First-principles data

niobium(II) sulfide in P-6m2, hexagonal (-1% (10-10) biaxial strain) was studied in DFT (r2SCAN), where its lattice constant c equals 3.280 Å, its crystal density equals 6.719 g/cc, its ⟨d<sub>NN</sub>⟩ equals 2.510 Å, its distance from niobium to the closest atom in its first coordination shell equals 2.510 Å, its longest Nb–neighbour distance in the first coordination sphere equals 2.518 Å and its strain perpendicular to the (10-10) plane equals 0.806 %. Measurements on unstrained NbS (WC type, P-6m2) find a = 3.32, c = 3.23 Å (S-poor, in equilibrium with Nb, X-ray powder diffraction).
Within r2SCAN+rVV10, Pb<sub>2</sub>HgO<sub>2</sub>Cl<sub>2</sub> in C2/m, monoclinic (-1.2% (010) biaxial strain) (remark: doubtful: two programs disagree under rev-vdW-DF2) is found to have a lattice constant c of 7.734 Å, a distance from mercury to the closest atom in its first coordination shell of 2.049 Å and a longest Hg–neighbour distance in the first coordination sphere of 2.049 Å.